Computed values

Cs3Ag2HP4O14 [P-1]
functional: r²SCAN
electron mass (along a): 0.95 m_e